{"formula": "rhodium aluminide", "sg": "Pm-3m", "case": "free-standing 1.05 nm thick (110) film, 5 layers of atoms, upper face decorated with ordered oxygen adatoms (8 nm⁻²), J ∥ [001], T = 300 K", "xc": "PBEsol on rescaled r²SCAN geometries", "remark": "not checked against measurements", "ballistic-limit G/W [G₀/nm]": 8.37, "area-normalized ballistic conductance [×10¹⁵ S/m²]": 0.617, "per-area ballistic conductance ratio (G/A)/(G/A)_bulk": 1.28, "σ/σ_bulk (same constant τ)": 0.900, "ballistic conductance normalised by that of the bare film for the same transport direction": 0.916}
{"formula": "tungsten", "sg": "Im-3m", "case": "free-standing 3.02 nm thick (111) film, 33 atomic layers thick, [1-21] transport direction, T = 300 K", "xc": "DFT (r2SCAN)", "remark": "not checked against measurements", "ballistic-limit G/W [G₀/nm]": 16.0, "area-normalized ballistic conductance [×10¹⁵ S/m²]": 0.409, "per-area ballistic conductance ratio (G/A)/(G/A)_bulk": 0.495, "σ/σ_bulk (same constant τ)": 0.273}
{"formula": "molybdenum", "sg": "Im-3m", "case": "free-standing 0.73 nm thick (111) film, 8 layers of atoms, upper face decorated with ordered fluorine adatoms (5.8 nm⁻²), J ∥ [1-21], T = 300 K", "xc": "PBEsol on rescaled r²SCAN geometries", "remark": "not checked against measurements", "width-normalised ballistic conductance for a chemical potential shift of -0.2 eV [G₀/nm]": 5.52, "width-normalised ballistic conductance for a chemical potential shift of -0.1 eV [G₀/nm]": 6.21, "width-normalised ballistic conductance for a chemical potential shift of +0.1 eV [G₀/nm]": 5.26, "width-normalised ballistic conductance for a chemical potential shift of +0.2 eV [G₀/nm]": 3.38}
{"formula": "Ru", "sg": "P63/mmc", "case": "free-standing 0.94 nm thick (10-10) film, 8 atomic layers, both faces Ru-terminated and cut 0.78 Å above the next layer, 300 K, current along [0001]", "xc": "DFT (r2SCAN)", "remark": "not checked against measurements; magnetic here, unlike the bulk, perhaps spuriously; functionals differ widely on its moments", "width-normalised ballistic conductance for a chemical potential shift of -0.2 eV [G₀/nm]": 13.5, "width-normalised ballistic conductance for a chemical potential shift of -0.1 eV [G₀/nm]": 13.4, "width-normalised ballistic conductance for a chemical potential shift of +0.1 eV [G₀/nm]": 15.2, "width-normalised ballistic conductance for a chemical potential shift of +0.2 eV [G₀/nm]": 16.1}
{"formula": "IrAl", "sg": "Pm-3m", "case": "free-standing 3.03 nm thick (111) film, 35 atomic layers, both faces Al-terminated, 300 K, current along [10-1]", "xc": "PBEsol + non-self-consistent spin-orbit coupling on rescaled r²SCAN geometries", "remark": "not checked against measurements", "width-normalised ballistic conductance for a chemical potential shift of -0.2 eV [G₀/nm]": 12.1, "width-normalised ballistic conductance for a chemical potential shift of -0.1 eV [G₀/nm]": 11.9, "width-normalised ballistic conductance for a chemical potential shift of +0.1 eV [G₀/nm]": 11.3, "width-normalised ballistic conductance for a chemical potential shift of +0.2 eV [G₀/nm]": 11.9}
{"formula": "copper", "sg": "Fm-3m", "case": "free-standing 0.62 nm thick (111) film, 3 layers of atoms, upper face decorated with ordered fluorine adatoms (9 nm⁻²), J ∥ [1-21], T = 300 K", "xc": "RPBE on rescaled r²SCAN geometries", "remark": "not checked against measurements", "width-normalised ballistic conductance for a chemical potential shift of -0.2 eV [G₀/nm]": 7.37, "width-normalised ballistic conductance for a chemical potential shift of -0.1 eV [G₀/nm]": 7.46, "width-normalised ballistic conductance for a chemical potential shift of +0.1 eV [G₀/nm]": 7.25, "width-normalised ballistic conductance for a chemical potential shift of +0.2 eV [G₀/nm]": 7.51}
{"formula": "titanium disilicide", "sg": "Fddd", "case": "free-standing 0.21 nm thick (001) film, 1 monolayer at 300 K, current in the [1-10] direction, setting with a shortest and c longest", "xc": "DFT (r2SCAN)", "remark": "not checked against measurements; magnetic here, unlike the bulk, perhaps spuriously", "width-normalised ballistic conductance for a chemical potential shift of -0.2 eV [G₀/nm]": 2.69, "width-normalised ballistic conductance for a chemical potential shift of -0.1 eV [G₀/nm]": 2.61, "width-normalised ballistic conductance for a chemical potential shift of +0.1 eV [G₀/nm]": 2.66, "width-normalised ballistic conductance for a chemical potential shift of +0.2 eV [G₀/nm]": 3.29}
{"formula": "NiAl", "sg": "Pm-3m", "case": "free-standing 1.82 nm thick (110) film, 9 atomic layers, with 8.6 N atoms/nm² adsorbed in an ordered layer on the top face, 300 K, current along [001]", "xc": "RPBE on rescaled r²SCAN geometries", "remark": "not checked against measurements", "width-normalised ballistic conductance for a chemical potential shift of -0.2 eV [G₀/nm]": 19.4, "width-normalised ballistic conductance for a chemical potential shift of -0.1 eV [G₀/nm]": 18.4, "width-normalised ballistic conductance for a chemical potential shift of +0.1 eV [G₀/nm]": 17.9, "width-normalised ballistic conductance for a chemical potential shift of +0.2 eV [G₀/nm]": 17.8}